Simulation summary

optB88-vdW//rev-vdW-DF2 predicts that the reaction Ru(acac)3* → Ru(CH3C(O)CHC(CH2)O)(acac)2* + H* on Ru(0001) precovered with 5.0 O per nm² (1.59 nm² cell, acac: acetylacetonate) (remark: the same calculation in rev-vdW-DF2 missed its lab check on clean surfaces' barriers; any barrier to entering the layer is left out) has an apparent activation barrier, referenced to the gas-phase reactant of -2.35 eV.
r2SCAN meta-GGA predicts that an O atom (bonded to 2 In and 1 Ga at 1.86 to 2.20 Å) in amorphous In-Ga-Zn oxide (In:Ga:Zn = 1:3:2) (defect-free, quenched sample 5) (remark: such values missed their lab check; a learned potential made the glass) has a nuclear quadrupole coupling constant C_Q of ¹⁷O of -4.07 MHz and a η_Q of 0.39.
r2SCAN meta-GGA predicts that Lu5NiPb3 (P63/mcm) (structure optimized with r2SCAN) has a ⟨v_F⟩ of 3.41 ×10⁵ m/s.
r2SCAN-D4/SMD//B3LYP-D4 with no outer waters and a literature proton hydration energy predicts that [Al(C6H5O2)(H2O)4]²⁺(aq) ⇌ [Al(C6H4O2)(H2O)4]⁺(aq) + H⁺(aq) (ligand, in any protonation state: catecholate) (remark: the same calculation in ωB97M-V/SMD missed its lab check; the method's mean absolute error on like measurements is 4.0 log units) has a pKa value at 25 °C of -3.5.
rev-vdW-DF2//r2SCAN+rVV10 predicts that AlMe2(OiPr) adsorbed on bare monoclinic HfO2(-111) (intact molecule, surface coverage 0.76 nm^-2) (remark: not checked against measurements; counts from the monomer, though the vapour can be largely dimers) has an E_ads (negative for stable adsorption) of -2.98 eV.
r2SCAN+rVV10 predicts that OH on Se's site in free-standing monolayer 2H-WSe2 (remark: such values missed their lab check) has a trap level E_t − E_v (1+/0) of 1.18 eV, a donor ionization energy (1+/0) of 0.52 eV, a charge-state transition energy E(+1/0) on the absolute vacuum scale of -4.16 eV, an acceptor ionization energy (0/1-) of 1.73 eV, a trap depth E_c − E_t (0/1-) of -0.03 eV and a charge-state transition energy E(0/-1) on the absolute vacuum scale of -3.61 eV.
PBE0-D3(BJ)//ωB97X-D3(BJ) gives gaseous TiF2(OH)⁻ (singlet, anion of: difluoro(hydroxo)titanium) a singlet–triplet electronic energy gap (E_T − E_S) of -0.01 eV.
DFT-LDA gives B-doped wurtzite GaN with B on 8.33% of cation sites (biaxially strained (-2%) (0001) film, single Ga44B4N48 SQS, coherent polarization reversal through the layered hexagonal phase) (remark: not checked against measurements) a barrier height for polarization switching of 569.5 meV per formula unit and an energy of the switched state relative to the initial state, with the dopant sites unchanged of -0.1 meV per formula unit.
a mean-field microkinetic model on r2SCAN+rVV10//rev-vdW-DF2 (worse than guessing on published processes) predicts that three-reactant thermal ALD of rhodium on the Rh(211) facet, with a [RhCl(CO)2]2 dose, then an O2 dose, then a H2 dose (doses: 10 Pa for 2 s then 100 Pa for 10 s then 100 Pa for 10 s, with 5 s purges) (remark: this model missed its lab check; every site acts as a step edge in the model; the model has no sink for the precursor's carbon, so any that stays limits growth; no sign that the precursor is stable; the slab's lower magnetic state isn't used) has a T_max of the ALD window (temperature scan from 50 to 400 °C) of 250 °C.
harmonic transition-state theory on RPBE//rev-vdW-DF2 gives Ta(HCl)NCl2* → TaNCl2* + HCl* on the N-terminated ε-TaN(10-11) surface (remark: freeing the products takes more than this barrier; no saddle was found on the path; a reactant or product has no intact minimum) a log10 of the forward rate coefficient in s⁻¹ at 200 °C of 12.8, a log10 of the forward rate coefficient in s⁻¹ at 300 °C of 12.9 and a log10 of the forward rate coefficient in s⁻¹ at 400 °C of 13.0.
HSE06 on r2SCAN geometries gives an In atom (bonded to 5 O; 3.92 Å from the defect) at an O vacancy (charge 0; the missing O was bonded to 1 In, 2 Ga and 1 Zn; nearest metals Ga at 1.5 Å, In at 1.9 Å, Zn at 2.0 Å, Ga at 2.4 Å and In at 3.2 Å) in amorphous In-Ga-Zn oxide (In:Ga:Zn = 2:1:3) (remark: such values missed their lab check, which had only other elements; a learned potential made the glass) a ¹¹⁵In NQCC (C_Q) of 315 MHz.
r2SCAN+rVV10 gives In-doped wurtzite GaN with In on 33.3% of cation sites (zero pressure, one Ga32In16N48 SQS) (remark: this method missed its lab check) an ordinary component of the high-frequency dielectric tensor, E ⊥ c of 6.14 and a high-frequency dielectric constant parallel to the c axis of 6.34.
ωB97M-V//ωB97X-D3(BJ) gives gaseous CF3CH2OH (name: 2,2,2-trifluoroethanol) (remark: not checked against measurements; the ion is at best metastable) an AEA (anion consists of loosely bound fragments) of -0.32 eV.
r2SCAN meta-GGA predicts that an O atom (bonded to 1 In, 2 Ga and 1 Zn; 2.76 Å from the defect) at an O vacancy holding two H (charge 0; as two H on metals; the missing O was bonded to 3 In and 1 Zn; nearest metals Zn at 1.9 Å, In at 2.2 Å, In at 2.2 Å, In at 2.3 Å and Ga at 3.1 Å) in amorphous InGaZnO4 cooled from the melt at 3 K/ps (remark: not checked against measurements; a learned potential made the glass; with the core hole its sign may differ) has an O 1s binding energy shift in the initial-state approximation, relative to the O mean in the pristine film of -0.09 eV and an O 1s binding energy shift without final-state effects, relative to the same atom in the absence of the defect of 0.16 eV.
DFT (PBEsol) predicts that wurtzite AlN with Ca on 8.33% of the cation sites and Ti on 8.33% of the cation sites ((0001) film at -3% biaxial strain, one quasi-random Al40Ca4Ti4N48 cell) (remark: the same calculation in r2SCAN+rVV10 missed its lab check) has an ordinary component of the high-frequency dielectric tensor, E ⊥ c of 5.11 and a high-frequency dielectric constant parallel to the c axis of 5.48.
a collision-limit estimate on ωB97M(2)//PBE0-D3(BJ) gives the gas-phase reaction Sr(NEt2)2 → Sr(NEt2) + NEt2 (remark: not checked against measurements) a log10 of an upper bound on the high-pressure rate constant in s⁻¹ at 200 °C of -9.7, a log10 of an upper bound on the high-pressure rate constant in s⁻¹ at 300 °C of -4.7 and a log10 of an upper bound on the high-pressure rate constant in s⁻¹ at 400 °C of -1.2.
a collision-limit estimate on PBE0-D3(BJ) gives the gas-phase reaction Sb(OiPr)3 → Sb(OiPr)2 + OiPr (remark: not checked against measurements) a log10 of an upper bound on the high-pressure rate constant in s⁻¹ at 200 °C of -13.9, a log10 of an upper bound on the high-pressure rate constant in s⁻¹ at 300 °C of -8.0 and a log10 of an upper bound on the high-pressure rate constant in s⁻¹ at 400 °C of -3.8.
B2GP-PLYP-D3(BJ)//ωB97X-D3(BJ) predicts that electron-impact ion-pair formation from gas-phase TiCl2(NH2) giving TiCl(NH2)⁺ and Cl⁻ (remark: not checked against measurements) has a 0 K thermochemical threshold energy of 8.49 eV.
DFT-LDA gives parallel-stacked bilayer WS2 along the AbA BcB → AbA CaC sliding path (biaxially strained by -1%, stacking written from the bottom layer up, anion sites capitalized) (remark: not checked against measurements; the LDA lacks long-range dispersion) an interlayer adhesion energy of 12.05 meV/Å².
LC-ωPBE-D3(BJ)/SMD//B3LYP-D4 predicts that the aqueous reaction H8N4Si2 (SMILES N[Si]1(N)N[SiH2]N1) + H3PO4 → Si(NH2)2(NHSiH2NH2)(OP(O)(OH)2) (in pure water, 1 M undissociated molecules, continuum solvation only) (remark: checked against only a few measurements) has a Δ_rG(25 °C) of -133.4 kJ mol⁻¹.
r2SCAN + Landauer transport gives the C40 VSi2(0001)/O/C40 VSi2(0001) junction with 2.8 O atoms/nm² (bottom-up layer sequence, 0° between close-packed rows) (remark: this method missed its lab check on sharp joins of pure metals; an idealized interface; its magnetic state is unsure) a RA product of 1.85 fΩ m², a mean reflection coefficient for electrons of 42.3 % and a G/A (Landauer) of 0.2288 ×10¹⁵ S/m².
r2SCAN ΔSCF on r2SCAN+rVV10 geometries predicts that a surface Ir atom (bonded to 9 Ir, and to As of the adsorbate; 0.1 Å above the adsorbate-free surface's top heavy atom) beside intact adsorbed AsH3 on adsorbate-free Ir (111) facet (surface coverage 0.98 nm⁻²) (remark: its lab check passed, but had no case like this; at best metastable, as a reacted form is lower) has an Ir 4f7/2 core-level binding energy relative to E_F (calibrated against one experimental peak) of 60.69 eV, an E_B(Ir 4f7/2) − E_B(substrate Ir 4f7/2) of -0.12 eV, an initial-state contribution to the substrate-referenced iridium 4f7/2 binding-energy shift of -0.30 eV and a ΔBE_final(Ir 4f7/2) vs. substrate peak of 0.18 eV.
HSE06-D3(BJ)//r2SCAN+rVV10 predicts that the etch step (*Ge)(*GeF)(*Si)SiF + HF(g) → (*GeF)(*Si)SiF2 + *GeH (HF breaking the Si-Ge back bond) on F-terminated Si0.5Ge0.5(100)-(2×1) with one F per dimer atom (scission of the 2.39 Å bond at the Si center initially coordinated by one F (1.59 Å), one Si (2.35 Å) and two Ge (2.39, 2.47 Å), 1.22 nm² cell) (remark: its k-points omit Γ, so the gap may be too wide; one random arrangement of the alloy) has a calculated E_gap (thin slab, incl. surface states, before reaction) of 1.82 eV, a pre-reaction highest occupied energy level of the slab with respect to vacuum of -7.36 eV, a LUMO level of the slab before the etch step (E_vac = 0) of -5.54 eV, a calculated thin-slab band gap including surface states at the transition state of 1.80 eV and a calculated electronic band gap of the product-adsorbed thin slab, with surface states included of 1.96 eV.
r2SCAN with semicore states gives the 96 O atoms in amorphous oxide with a metal composition of In:Ga:Zn = 5:1:3 (undefected host, quenched structure no. 1) (remark: such values missed their lab check; a learned potential made the glass) a mean absolute ¹⁷O quadrupolar coupling constant C_Q over all sites of 2.79 MHz, an average magnitude of C_Q(¹⁷O) for the 23 O atoms bonded to 3 metals of 4.15 MHz and an average magnitude of C_Q(¹⁷O) for the 73 O atoms bonded to 4 metals of 2.37 MHz.
RPBE predicts that a pseudomorphic Zr film on TiN(111), with the next N layer fully replaced by O (remark: the same calculation in r2SCAN+rVV10 missed its lab check on wetting; an idealized termination) has a per-atom energy of deposited monolayer 1 relative to the unstrained bulk metal (negative if the film wets the substrate) of 0.73 eV, a layer-resolved formation energy per atom, ML 2, relative to unstrained bulk metal of -0.08 eV, a layer-resolved formation energy per atom, ML 3, relative to unstrained bulk metal of 0.16 eV, a surface energy change Δγ at 1 ML, with the film metal referenced to its bulk of 1.52 J/m^2 and a −E_ads per atom for the first monolayer, relative to free atoms (positive = bound) of 4.92 eV.
r2SCAN+rVV10 gives the etch step COF2(g) → COF (on 1 Mg and 1 O) + F (on 2 Mg) (COF2 breaking its C-F bond) on bare (100) surface of MgO (lateral cell size: 1.41 nm²) (remark: not checked against measurements; a lower path may exist; the path starts from an adduct; the product is barely a minimum; the saddle covers only a later part of the step; the saddle covers only part of the step; the saddle may be that of another motion) a back-reaction barrier of 0.01 eV.
DFT-LDA predicts that Pca2₁ Hf0.5Zr0.5O2 with 6.25% Sn on the cation sites (σ = 0, Hf15Zr15Sn2O64 SQS (one configuration), homogeneous P reversal through Pbcm, O anions traversing the metal planes) (remark: not checked against measurements) has a barrier height for polarization switching of 147.1 meV per formula unit, an energy of the switched state relative to the initial state, with the dopant sites unchanged of 0.5 meV per formula unit and a P_s = ΔP/2 along the c axis of 68.0 μC/cm².
ωB97M-V//ωB97X-D3(BJ) gives the gas-phase abstraction pathway from TaI5 + CH3 to TaI4 + CH3I (remark: this method missed its lab check on transition metals' reaction enthalpies; strong spin-orbit coupling is left out) a 298 K reaction enthalpy of -80.3 kJ mol⁻¹, a reaction Gibbs free energy (T = 100 °C, p = 1 bar) of -90.0 kJ mol⁻¹, a reaction Gibbs free energy (T = 200 °C, p = 1 bar) of -92.4 kJ mol⁻¹, a reaction Gibbs free energy (T = 300 °C, p = 1 bar) of -94.5 kJ mol⁻¹ and a reaction Gibbs free energy (T = 400 °C, p = 1 bar) of -96.5 kJ mol⁻¹.
rev-vdW-DF2 predicts that the dissociation of adsorbed SiClF into adsorbed SiF and adsorbed Cl on the Si-terminated (021) surface of C49-TiSi2 (indexed with a < c < b) has a Si–Cl distance in the transition state, breaking bond of 2.47 angstrom, an imaginary frequency of the transition state (magnitude, rigid slab) of 24 cm⁻¹, a q_Bader(ads) at the TS of -0.55 e and a ΔZPE‡ (forward) of -0.02 eV.
r2SCAN + transition-state theory with r2SCAN vibrations gives Pt2Si (I4/mmm) (Pt excess of 0.2 at.%) (remark: this method missed its lab check on diffusion in compounds; a lower path may exist) a local Arrhenius slope −k_B ∂ln D/∂(1/T) at 300 °C for net-transport, non-tracer D of Pt along c of 3.29 eV, a log₁₀(D_c / cm² s⁻¹) for net Pt transport at 100 °C (non-tracer) of -43.1, a log₁₀(D_c / cm² s⁻¹) for net Pt transport at 300 °C (non-tracer) of -27.6, a log₁₀(D_c / cm² s⁻¹) for net Pt transport at 400 °C (non-tracer) of -23.3, a D_0,c(Pt), net-transport diffusivity, not tracer of 20 cm²/s and an activation volume of the non-tracer, net-transport diffusivity of Pt in the [001] direction of 0.07 atomic volumes.
ωB97M-V/SMD//B3LYP-D4 predicts that TS2 of Si-N scission by H3PO4(aq) (silicon nitride modeled as the cluster Si(NHSiH3)3-NH2) (3 further explicit waters, etchant at 1 mol/L, associative path; at this point: H transfer) has a Si-N WBO (bond to leaving group) of 0.41, an IAO charge on the central Si atom of 1.71 e and a leaving-nitrogen IAO charge of -0.76 e.
RPBE at r2SCAN's lattice gives Al on Y's site next to interstitial H in cubic Y2O3 (Ia-3) (charge +1, C1 symmetry, local vibrational mode: the 3rd highest of 6, a bend or wag of H across its bond to O) (remark: the structure may be metastable in r2SCAN) a harmonic frequency of 818 cm⁻¹.